We ran r²SCAN on the vanadium interstitial in ferroelectric orthorhombic hafnium oxide (in the energetically most favorable arrangement on its migration route) (remark: depends on the cell's size; not checked against measurements) and found that its relaxation volume (charge +2, Fermi level at the valence band top) is 18.4 Å³ and its relaxation volume (charge +2, Fermi level at the conduction band bottom) is 22.0 Å³.
We ran PBEsol on rescaled r2SCAN geometries (VASP) on As_Al at the ISF on the (111) plane in aluminum (Al) (space group No. 225) (with respect to the same site in the bulk) (remark: not checked against measurements) and found that its site energy (1.2 Å from the fault's middle, in hexagonal stacking) is -0.090 eV and its site energy (3.5 Å from the fault's middle, in cubic stacking) is -0.011 eV.
When adsorbed AlClI2 on Al-terminated Al3Ta(110) is calculated with rev-vdW-DF2, the zero-point energy change on adsorption is 0.01 eV, the net Bader charge on the adsorbate is -0.98 e, the work function change on adsorption (one adsorbate per 1.4 nm²) is 0.34 eV and the highest harmonic wavenumber of the adsorbate is 321 cm-1.
We ran r2SCAN molecular dynamics on one impact of a neutral 25 eV He atom on clean W(100) surface (target at 0 K, bombarded at normal incidence, line of incidence 1.19 Å from W in the surface plane and 1.11 Å from W 1.5 Å beneath it, depth zero at the highest host atom, negative on the vacuum side) (remark: one trajectory, not a mean) and found that its depth of the projectile (at 12.4 fs) is 0.50 Å, its depth of the projectile (at 13.8 fs) is 0.69 Å, its depth of the projectile (at 20.1 fs) is -0.06 Å, its depth of the projectile (at 26.4 fs) is -1.23 Å, its depth of the projectile (at 30.4 fs) is -2.08 Å and its depth of the projectile (at 36.2 fs) is -3.40 Å.
When a W atom (in C4O4W; bonded to 4 C and O, and to 2 Mo of the surface) of the adsorbed product of the step W(CO)5* → W(CO)4* + CO* (earlier: W(CO)6 dissociates at its bond to CO) on clean Mo(110) surface (adsorbed at a surface density of 0.89 × 10¹⁴ per cm²) is calculated with r2SCAN ΔSCF on r2SCAN+rVV10 geometries (remark: its lab check passed, but had no case like this; its calibration, in a metal, may not carry over; the product may have lower forms; less sure for a transition metal in a compound), the core-level W 4f7/2 binding energy (from the Fermi level, calibrated to one measured line) is 31.67 eV.
When the reaction Ru(dmpd)2(g) + 3 H2(g) → Ru(s) + 7 C2H4(g) (dmpd: 2,4-dimethylpentadienyl) is calculated with ωB97M-V with measured sublimation enthalpies (remark: this method missed its lab check), the reaction enthalpy at 298 K is 1.84 eV.
When a substitutional fluorine impurity (F_O) in amorphous InGaZnO4 (charge -1, as a fluoride ion, with two electrons trapped near it, with F bonded to Ga at 1.87 Å, Zn at 2.29 Å, In at 2.29 Å) is calculated with r²SCAN (remark: a learned potential made the glass; in a larger cell the conduction band may take its electrons), the highest harmonic wavenumber of the defect's atoms, with the host held is 468 cm-1 and the Bader charge of that F is -0.80 e.
We ran HSE06-D3(BJ)//r2SCAN+rVV10 with a ωB97M-V cluster correction on the etch step (*O)3Si(OCH3) + HF(g) + H2O(g) → (*O)3SiF + CH3OH(g) + H2O(g) (HF replacing OCH3, with H2O as the proton's relay) on α-cristobalite SiO2(101) with 4.9 single silanols per nm² (1.63 nm² cell) (remark: r2SCAN+rVV10 missed its lab check on barriers) and found that its activation barrier (from the adsorbed state) is 1.30 eV, its transition-state energy (relative to the separated reactants) is -0.02 eV, its reverse barrier (from the adsorbed products) is 1.15 eV and its overall barrier (largest rise from any state to a later one, desorption included) is 1.30 eV.
We ran HSE06 on r2SCAN+rVV10 geometries on antipolar orthorhombic (Pbca) ZrO2 with Sm on 18.8% of the cation sites and compensating vacancies on 4.69% of the O sites (stress-free, one quasi-random Zr26Sm6O61 cell) (remark: not checked against measurements; the polar phase is strongly distorted; a more distorted form of the stress-free antipolar phase is lower; 4f levels left out) and found that its highest filled level relative to the polar Pca21 phase's (aligned at the anions) is -0.11 eV and its lowest empty level relative to the polar Pca21 phase's (aligned at the anions) is -0.11 eV.
When P_O in sapphire (alumina) (charge 0, spin 1/2, about C2 symmetry, nucleus: O with 4 Al at 1.85 to 1.95 Å, 2.95 Å from the atom with the most spin, mean of 2 alike) is calculated with PBEsol on HSE06 geometries, the isotropic ¹⁷O hyperfine coupling a is -6.74 MHz, the axial ¹⁷O hyperfine coupling b (A∥ = a + 2b) is -2.51 MHz, the quadrupole coupling eQVzz/h of ¹⁷O is -2.33 MHz and the net spin on the atom (in its Voronoi cell) is 0.017 electrons.
When the band of the Si-N stretch of NH bonded to Hf and Si (2 modes per cell) at the reacting site after the step N-H* + Hf(NEtMe)4 → N-Hf(NEtMe)3* + HNEtMe on β-phase Si3N4 (0001) surface with areal densities of 6.0 NH2/nm² and 6.0 NH/nm² (simulation cell of 1.5 nm²) is calculated with PBEsol (remark: such values missed their lab check in r2SCAN+rVV10; the product may have lower forms), the harmonic wavenumber (intensity-weighted mean) is 865 cm-1.
When a free-standing (-111) film of 5 cation layers cut from monoclinic (P21/c) Hf0.5Zr0.5O2 (Hf and Zr in alternate planes, with 1 × (O replaced by 2 F) on each face per 44 Å² cell) is calculated with one-shot HSE06 on r2SCAN+rVV10 orbitals and geometries (remark: this method missed its lab check; the k-mesh can miss a band edge), the ionisation energy (from the bulk band edge, face with the higher vacuum level) is 8.14 eV and the ionisation energy (from the bulk band edge, face with the lower vacuum level) is 8.06 eV.